DFT results

SrAu2ZnSn (I-4m2), Co substituting for Zn, 1 in 5 / r2SCAN+rVV10 / DOS within ~0.4 eV of E_F: 0.448 states/eV per atom / spin polarisation in the vicinity of the Fermi level: -8.81 % / total magnetic moment per cell: 1.941 Bohr magnetons / maximum site-projected spin moment: 1.999 Bohr magnetons
Mg5Pd4Sn (P4/mmm), (110) surface, 6.6 Å film / SevenNet-l3i5 (machine-learned potential) / surface energy per unit area: 0.8 J/m²
PdAuSn (I4mm), (110) surface, 7.5 Å thick film / DFT-r2SCAN / surface energy per unit area: 0.6 J/m²
IrCoCuAl, thin (110)-oriented layer, about 8 Å thick, with nickel in place of the outermost aluminum / DFT (LDA) / total magnetic moment per atom: 0.6 Bohr magnetons per atom